{"formula": "amorphous InGaZnO₄ (a-InGaZnO₄)", "case": "Zn atom (bonded to 5 O; 2.40 Å from the defect) at interstitial H (charge -1; as a hydroxyl; nearest metals Zn at 2.4 Å, In at 2.6 Å, In at 2.6 Å, Zn at 2.8 Å and In at 3.2 Å)", "xc": "r²SCAN", "remark": "not checked against measurements; a learned potential made the glass; it may ionize in a larger cell; metals trap two of the electrons, and in HSE06 such forms are almost never as stable as charge +1; includes a lasting rearrangement of the glass; without the cell's charged background, about 0.2 eV higher per unit of positive charge; with the core hole its sign may differ", "initial-state Zn 1s core-level binding energy shift relative to the Zn average in the defect-free film [eV]": 0.01, "defect-induced initial-state shift in the Zn 1s binding energy of the same atom [eV]": 0.17}